isolated neutral Ni–Pb atom pair, lowest electronic state found, classical scattering by the repulsive part of the potential, Pb striking Ni at rest, by laboratory energy by scalar-relativistic r2SCAN (remark: not checked against measurements) → nuclear contribution to the stopping cross section at 453 eV 731 eV Å², nuclear contribution to the stopping cross section at 1359 eV 1420 eV Å², nuclear contribution to the stopping cross section at 4530 eV 2650 eV Å², nuclear contribution to the stopping cross section at 13591 eV 4410 eV Å²
isolated neutral S–Hg atom pair, lowest electronic state found, classical scattering by the repulsive part of the potential, Hg striking S at rest, by laboratory energy by scalar-relativistic r2SCAN (remark: not checked against measurements) → nuclear contribution to the stopping cross section at 726 eV 725 eV Å², nuclear contribution to the stopping cross section at 2177 eV 1370 eV Å², nuclear contribution to the stopping cross section at 7257 eV 2490 eV Å², nuclear contribution to the stopping cross section at 21770 eV 3790 eV Å²